DFT results

SrAu6Ge4 (space group I-42m, no. 121) | r²SCAN | mean Bader basin volume (Sr): 19.0 Å³ | mean Bader basin volume (Au): 23.6 Å³ | mean Bader basin volume (Ge): 17.5 Å³
YNi2Al3 (space group Cmcm, no. 63) | r²SCAN | mean Bader basin volume (Y): 16.9 Å³ | mean Bader basin volume (Ni): 23.4 Å³ | mean Bader basin volume (Al): 10.7 Å³
Tb3InN (space group Pm-3m, no. 221) | r²SCAN | mean Bader basin volume (Tb): 19.1 Å³ | mean Bader basin volume (In): 40.4 Å³ | mean Bader basin volume (N): 14.6 Å³
Nb3Ni20B6 (space group Fm-3m, no. 225) | r²SCAN | mean Bader basin volume (Nb): 12.3 Å³ | mean Bader basin volume (Ni): 10.5 Å³ | mean Bader basin volume (B): 7.3 Å³
La2Mg4RuAg (space group Amm2) | r²SCAN | mean Bader basin volume (La): 27.5 Å³ | mean Bader basin volume (Mg): 13.3 Å³ | mean Bader basin volume (Ru): 46.0 Å³ | mean Bader basin volume (Ag): 41.1 Å³
MnPt3Zn2 (space group P4/mmm, no. 123) | r²SCAN | mean Bader basin volume (Mn): 10.2 Å³ | mean Bader basin volume (Pt): 18.6 Å³ | mean Bader basin volume (Zn): 10.1 Å³
Zr2AuAl (space group I4/mmm, no. 139) | r²SCAN | mean Bader basin volume (Zr): 16.0 Å³ | mean Bader basin volume (Au): 26.9 Å³ | mean Bader basin volume (Al): 18.0 Å³
Cu2InGa2 (space group P6_3/mmc, no. 194) | r²SCAN | mean Bader basin volume (Cu): 15.3 Å³ | mean Bader basin volume (In): 19.5 Å³ | mean Bader basin volume (Ga): 17.4 Å³
YZr2Fe9 (space group R-3m, no. 166) | r²SCAN | mean Bader basin volume (Y): 14.4 Å³ | mean Bader basin volume (Zr): 14.8 Å³ | mean Bader basin volume (Fe): 14.7 Å³
TlCoInCl6 (space group C2) | r²SCAN+U+rVV10 | mean Bader basin volume (Tl): 32.9 Å³ | mean Bader basin volume (Co): 10.6 Å³ | mean Bader basin volume (In): 13.6 Å³ | mean Bader basin volume (Cl): 30.8 Å³
BaCaAg (space group I4mm) | r²SCAN | mean Bader basin volume (Ba): 36.5 Å³ | mean Bader basin volume (Ca): 29.7 Å³ | mean Bader basin volume (Ag): 43.9 Å³
PtGaGe (space group F-43m, no. 216) | r²SCAN | mean Bader basin volume (Pt): 22.7 Å³ | mean Bader basin volume (Ga): 13.8 Å³ | mean Bader basin volume (Ge): 16.5 Å³
Li6Mn5O10 (space group Cm, no. 8) | r²SCAN+U | mean Bader basin volume (Li): 3.0 Å³ | mean Bader basin volume (Mn): 8.7 Å³ | mean Bader basin volume (O): 14.7 Å³
Sc2Zn3Al3 (space group Pmmm, no. 47) | r²SCAN | mean Bader basin volume (Sc): 11.4 Å³ | mean Bader basin volume (Zn): 18.8 Å³ | mean Bader basin volume (Al): 18.0 Å³
TiP-type zirconium monophosphide | r²SCAN | mean Bader basin volume (Zr): 13.6 Å³ | mean Bader basin volume (P): 23.8 Å³
C7H10NO5P (space group P-1, no. 2) | r²SCAN+rVV10 | mean Bader basin volume (C): 9.8 Å³ | mean Bader basin volume (H): 4.5 Å³ | mean Bader basin volume (P): 3.7 Å³ | mean Bader basin volume (O): 16.1 Å³ | mean Bader basin volume (N): 11.8 Å³
PrHoSe3 (space group Cmcm, no. 63) | r²SCAN+rVV10 | mean Bader basin volume (Pr): 20.5 Å³ | mean Bader basin volume (Ho): 15.7 Å³ | mean Bader basin volume (Se): 32.3 Å³
TaIrSi (space group Pnma, no. 62) | r²SCAN | mean Bader basin volume (Ta): 13.4 Å³ | mean Bader basin volume (Ir): 19.8 Å³ | mean Bader basin volume (Si): 10.8 Å³
Sc4P3 (space group R-3m) | r²SCAN | mean Bader basin volume (Sc): 14.6 Å³ | mean Bader basin volume (P): 27.9 Å³
LaAgAu4 (space group F-43m) | r²SCAN | mean Bader basin volume (La): 20.5 Å³ | mean Bader basin volume (Ag): 20.7 Å³ | mean Bader basin volume (Au): 20.4 Å³
C13H13N3O3 (space group P2_1, no. 4) | r²SCAN+rVV10 | mean Bader basin volume (C): 9.7 Å³ | mean Bader basin volume (H): 5.1 Å³ | mean Bader basin volume (O): 17.6 Å³ | mean Bader basin volume (N): 13.5 Å³
MgIn12Sn3 (space group P4/mmm) | r²SCAN | mean Bader basin volume (Mg): 8.9 Å³ | mean Bader basin volume (In): 26.8 Å³ | mean Bader basin volume (Sn): 28.7 Å³
TiFe6Si5 (space group Immm, no. 71) | r²SCAN | mean Bader basin volume (Ti): 8.1 Å³ | mean Bader basin volume (Fe): 11.1 Å³ | mean Bader basin volume (Si): 10.3 Å³
Mg2PdZn5 (space group I4/mmm, no. 139) | r²SCAN | mean Bader basin volume (Mg): 5.6 Å³ | mean Bader basin volume (Pd): 22.3 Å³ | mean Bader basin volume (Zn): 17.6 Å³